DFT results

InSnBr₃ (R3̄), (101̄1) facet, 12.8 Å film; MACE-MPA-0 (machine-learned potential); γ_surf: 0.11 J m-2
Mg₄AgGa₅ (P4/mmm), (110) facet, 4.2 Å film; PET-MAD-S 1.6 (machine-learned potential); γ_surf: 0.70 J m-2
BaCoF6 (R-3m), (11-20) surface, 3.6 Å film; MACE-MPA-0 (machine-learned potential); γ_surf: 0.21 J m-2
CsK₂AsO₄ (I4̄2m), (100) facet, 12.7 Å film; HSE; γ_surf: 0.30 J m-2
RhNi (I41/amd), (100) surface, 5.4 Å film; GGA-PBEsol; γ_surf: 2.74 J m-2
Hf₄Sb₂AsP (P3̄m1), (112̄0) facet, 7.6 Å film; HSE (remark: doubtful: it includes the strain energy of another functional's geometry); γ_surf: 1.56 J m-2
In₂BiTe (Cmcm), (001) facet, 6.1 Å film; r²SCAN; γ_surf: 0.18 J m-2
IrIn₃ (Pnma), (110) facet, 13.9 Å film; HSE (remark: doubtful: it includes the strain energy of another functional's geometry); γ_surf: 0.91 J m-2
CuGa₂AsTe₂ (I4̄m2), (100) facet, 4.2 Å film; MS0 (remark: doubtful: it includes the strain energy of another functional's geometry); γ_surf: 0.41 J m-2
LaTiSb₂ (P4/nmm), (101) facet, 11.9 Å film; r2SCAN+SOC; γ_surf: 0.98 J m-2
CsAuTe (Pmma), (001) facet, 7.3 Å film; HSE; γ_surf: 0.07 J m-2
MnSnSb₂O₈ (Cmmm), (010) facet, 3.4 Å film; GGA-PBEsol (remark: not the ground state); γ_surf: 0.74 J m-2
GeO2 (C2/m), (001) surface, 10.5 Å film; r²SCAN; γ_surf: 0.71 J m-2
tetragonal FeSi₂, (001) facet, 10.2 Å film; TM (remark: doubtful: it includes the strain energy of another functional's geometry); γ_surf: 2.45 J m-2
PtAgCu₂ (P4/mmm), (110) facet, 7.9 Å film; EAM (force field); γ_surf: 1.69 J m-2
hexagonal HfB₂, (101̄1) facet, 19.2 Å film; vdW-DF-cx (remark: doubtful: it includes the strain energy of another functional's geometry); γ_surf: 3.44 J m-2